## Ta4AgAu (space group P1)
EAM (force field) results
remark: doubtful: it relaxed to a cell whose proportions differ from the given one's by over 8%
energy of mixing ΔE_mix (reference states: Ta2Au and Ta2Ag, both in space group C2/m): -5.886 meV atom⁻¹

## intermetallic Ta8Ag3Au (space group P1)
HSE12s results
remark: doubtful: it includes the strain energy of another functional's geometry
energy of mixing ΔE_mix (reference states: Ta2Au and Ta2Ag, both in space group C2/m): -0.156 meV atom⁻¹